Simulation summary

formula	space group	case	method	remark	result
Ti₂Ir₂Co₂ZnGa	P4̄m2	Mg_Ti center (site 2 of 2), substitution level 1/8	PBEsol	-	lattice constant a 4.195 Å; lattice constant c 5.928 Å; mean distance from the doped site to its 8 nearest neighbours 2.602 Å; change in volume per atom -0.201 %
NbPo₂H	R3m	2D form, number of layers: 1	MS-B86bl	doubtful: it includes the strain energy of another functional's geometry	formation energy -0.24 eV per atom
Fr2RbSb	P63/mmc	(0001) surface, 6.0 Å film	PBEsol	-	calculated band gap 0.28 eV
AuSb	Fm3̄m	(110)-oriented surface, d_slab = 10.0 Å	HSE06	doubtful: it includes the strain energy of another functional's geometry	surface energy 0.63 J/m²
KInH	R3̄m	neutral V_In center, 24-atom supercell	r²SCAN	-	mean outward shift of the defect site's first shell of neighbours 0.363 Å; largest shift of a host atom 0.410 Å
Nb3C2	R-3c	(0001) surface, 10.0 Å film	HSE06	-	density of states within about 0.2 eV of the Fermi level 0.472 states/eV per atom
LiFeO3	Pnna	(100) surface, 4.8 Å film	r2SCAN+rVV10	not the ground state	magnetic moment 0.60 μB per atom
VW	P4/nmm	-	r²SCAN	-	lattice constant a 3.082 Å; lattice constant c 6.124 Å; density 13.41 g/cm³; mean distance to the nearest neighbour 2.646 Å; shortest distance between two atoms 2.634 Å
HfS₃	P2₁/m	Lu_Hf center, substitution level 1/8	vdW-DF-cx	doubtful	net spin moment of the cell 0.167 μB; largest spin moment on one atom 0.020 μB
Ag2MnF5	C2/c	-	PBEsol+DMFT	-	largest lasting moment of a d shell in the paramagnet 3.929 μB; largest instantaneous moment of a d shell 3.974 μB
ScMnFe₂C	P4/mmm	-	PBEsol	doubtful	density of states within about 0.4 eV of the Fermi level 0.961 states/eV per atom; spin polarisation near the Fermi level -43.18 %; largest spin moment on one atom 1.636 μB; magnetocrystalline anisotropy (positive for an easy axis) -0.140 meV/atom; magnetocrystalline anisotropy per volume (positive for an easy axis) -2.009 MJ/m³
In₄Al₄As₅PSb₂	P1	-	PBEsol	-	longitudinal speed of sound in a polycrystal 4.582 km/s; transverse speed of sound in a polycrystal 2.523 km/s; elastic Debye temperature 281.3 K
In2SiS3	P-1	-	PET-MAD-S 1.6 (machine-learned potential)	doubtful: it includes the strain energy of another functional's geometry	formation energy -0.60 eV per atom
Sr₃Pd₆Bi₂Sb	P3̄m1	neutral V_Pd center, 36-atom supercell	GAM	-	density of states within about 0.4 eV of the Fermi level 0.350 states/eV per atom
Pd₄AuIn₃	P4/mmm	neutral Au_Pd center, 32-atom supercell, elemental reference states	rMS-RPBEl	doubtful: it includes the strain energy of another functional's geometry	formation energy 0.69 eV
Cs₂CuAs	Cmcm	-	optB88-vdW	-	electron effective mass 0.28 electron masses
Ta₃Si₂	P4/mbm	neutral Hᵢ center, 30-atom supercell	r²SCAN	-	density of states within about 0.4 eV of the Fermi level 0.483 states/eV per atom
Ti₂Pt₂InSb	I4̄2d	neutral In_Ti center, 24-atom supercell	r²SCAN	-	mean outward shift of the defect site's first shell of neighbours 0.084 Å; largest shift of a host atom 0.103 Å
Bi2Fe4O9	Pbam	Cl substituting for O (site 1 of 4), 1 in 18	PBEsol	not the ground state; doubtful	substitution energy 0.98 eV
Ba₄B₂N₄O	Cmce	Ge_B center, substitution level 1/8	optPBE-vdW	doubtful: it includes the strain energy of another functional's geometry	substitution energy 4.17 eV
α-Li₂IrO₃	-	(010)-oriented surface, d_slab = 8.4 Å	r2SCAN+rVV10	-	surface energy 2.85 J/m²
Ba₂V₃O₉	P2₁	Cl_O center (site 9 of 9), substitution level 1/18	r²SCAN	-	lattice constant a 8.889 Å; lattice constant b 5.849 Å; lattice constant c 9.662 Å; mean distance from the doped site to its 2 nearest neighbours 2.494 Å; change in volume per atom 7.082 %
Nb2Sn3	Cmce	-	r²SCAN	-	calculated band gap 0.00 eV
Cs₂ZnF₅	P4/mmm	-	LDA	-	volume 18.9 Å³ per atom
RhAg₃Zn₄	P4/mmm	neutral V_Zn center (next to 8 Ag and 6 Zn), 32-atom supercell, elemental reference states	HSE06	doubtful: it includes the strain energy of another functional's geometry	formation energy 0.65 eV
NbMoS₂Se₂	Cm	2D form, 2L	HSE06+D3(BJ)	doubtful	work function 5.77 eV
MgZn2-type TiZn₂	-	Ga_Zn center (12-fold site), substitution level 1/24	r²SCAN	doubtful	net spin moment of the cell 16.27 μB
tetragonal SrCuO₂	-	Cd_Sr center, substitution level 1/8	HSE06	-	substitution energy 4.32 eV
ZrMo₃S₅Te₃	P3m1	neutral Te_S center (site 2 of 5), 36-atom supercell	LDA	doubtful	net spin moment of the cell 0.006 μB
IrPtCo6Ni2	Pm	-	LDA	-	magnetic moment 1.18 μB per atom
Zr2I5Cl	Amm2	Te substituting for I (site 2 of 3), 5% Te	HSE06+D3(BJ)	doubtful	net spin moment of the cell 1 μB
La₂PdCu₃Al₄	C222	Fe_Cu center (4-fold site), substitution level 1/9	HSE06	-	density of states within about 0.4 eV of the Fermi level 0.526 states/eV per atom; largest spin moment on one atom 2.704 μB